Simulation summary

monoclinic HfO2 (P2_1/c), defect pair of a Zr atom occupying a Hf lattice site and an O-site vacancy, charge -1, spin 1/2, on the O site with 4 Hf at a mean 2.20 Å, about C1 symmetry, nucleus: O with 2 Hf at 2.00 to 2.08 Å and 1 Zr at 2.12 Å, 2.12 Å from the atom with the most spin by r2SCAN on HSE06 geometries → quadrupole coupling eQVzz/h of ¹⁷O 0.75 MHz, net spin on the atom (in its Voronoi cell) 0.050 electrons